Calculated properties

rhombohedral Fe₄Ni (space group R3̄m) was studied in DFT-PBEsol (remark: doubtful), where its calculated band gap Eg equals 0.00 eV.
Calcium replacing magnesium (4-fold site) in trigonal Mg₃Nb₆O₁₁ (space group P3̄m1) (substituted fraction x = 1/6) was studied in r2SCAN+SOC (remark: doubtful: it includes the strain energy of another functional's geometry), where its substitution energy equals -0.35 eV.
Ti2V10CrMo3 (space group Pmmm) was studied in DFT-PBEsol, where its incompressibility equals 203 GPa.
monoclinic MgHgTe₂ (space group C2/c) was studied in DFT-PBEsol, where its formation energy per atom equals -0.42 eV atom⁻¹.
Within DFT (r2SCAN), tetragonal Al₄Si (space group I4/m) is found to have a mean atomic volume of 15.4 Å^3/atom.
cubic W₃Sn (space group Pm3̄n) was studied in vdW-DF-cx, where its calculated band gap Eg equals 0.00 eV.
A two-dimensional structure of monoclinic VPt₃S₄Se₄ (space group Pm) (2L) was studied in HSE06+D3, where its highest spin moment of any atom equals 1.281 μB.
Within DFT-PBEsol, In substituting for Ga in Mn2ZnGa (space group P4/mmm) (1 in 8) is found to have a substitution energy of 1.05 eV.
Within DFT-PBEsol, aluminum replacing gallium in hexagonal Mg₂PdGa₃ (space group P6₃/mmc) (substituted fraction x = 1/18) is found to have a substitution energy of -0.08 eV.
Carbon replacing boron (site 4 of 4) in orthorhombic TiNb₃B₄ (space group Pmm2) (substituted fraction x = 1/16) was studied in DFT (r2SCAN), where its cell parameter a equals 3.127 Å, its cell parameter along the b axis equals 3.278 Å, its c-axis length equals 8.681 Å, its doped-site bond distance d_avg, averaged over the 2 nearest neighbours equals 1.821 Å and its volume change per atom equals -0.712 %.
hexagonal ZrCuSn (space group P6₃mc) was studied in SOGGA (remark: doubtful: it includes the strain energy of another functional's geometry), where its formation energy per atom equals -0.48 eV atom⁻¹.
A neutral arsenic monovacancy (7-fold site) in monoclinic HfZrTiPd₂Ni₂As₄ (space group Pm) (supercell of 44 atoms) was studied in DFT (r2SCAN), where its mean outward relaxation of the nearest neighbours around the defect equals -0.074 Å and its maximum host-atom displacement equals 0.335 Å.
a (100)-oriented tetragonal CoNi₂Zn surface (space group I4/mmm) (film thickness 7.1 Å) was studied in DFT-PBEsol, where its WF equals 4.80 eV.
Within DFT (r2SCAN), vanadium replacing tantalum in tetragonal Ta₂MoMn (space group P4/mmm) (substituted fraction x = 1/16) is found to have a cell parameter a of 3.127 Å, a c-axis length of 6.264 Å, a doped-site bond distance d_avg, averaged over the 14 nearest neighbours of 2.865 Å and a volume change per atom of -0.877 %.
Within DFT (r2SCAN), cubic Ba₂ScTiO₆ (space group Fm3̄m) is found to have a mean atomic volume of 13.6 Å^3/atom.
Copper replacing germanium (site 3 of 3) in triclinic CaGe₂O₅ (space group P1̄) (substituted fraction x = 1/8) was studied in hybrid DFT (HSE06), where its substitution energy equals 6.78 eV.
a (101̄0)-oriented trigonal LiGaPb₂O₆ surface (space group P3̄1m) (film thickness 9.3 Å) was studied in DFT-PBEsol, where its E_surf equals 1.16 J/m^2.
The (10-10) surface of Rh2NiZn3 (space group P-3m1) (10.8 Å film) was studied in hybrid DFT (HSE06), where its calculated band gap Eg equals 0.00 eV.
A (110)-oriented film of IrCoCuAl (slab thickness of about 8 Å) was studied in hybrid DFT (HSE06), where its net magnetic moment μ equals 0.46 Bohr magnetons per atom.
Within SG4, In substituting for Mg in MgTi3C (space group Pm-3m) (1 in 8) (remark: doubtful: it includes the strain energy of another functional's geometry) is found to have a substitution energy of -1.47 eV.
Within DFT (r2SCAN), the (010) surface of CuNiSbS3 (space group P212121) (7.4 Å film) is found to have an E_surf of 0.64 J/m^2.
Cl substituting for O (next to 4 Sr) in Sr2Ru2O7 (space group I41/amd) (1 in 28) was studied in DFT (r2SCAN) (remark: doubtful), where its substitution energy equals 1.42 eV.
a (100)-oriented tetragonal La₄Cu₂O surface (space group I4/mmm) (film thickness 7.4 Å) was studied in r2SCAN+rVV10, where its WF equals 2.73 eV.
Ag4Pd2InSb (space group Immm) was studied in hybrid DFT (HSE06) (remark: doubtful: the cell and its end members may not have kept one structure), where its mixing enthalpy with respect to I4/mmm Ag₆InSb and I4/mmm Pd₆InSb equals -35.04 meV/atom.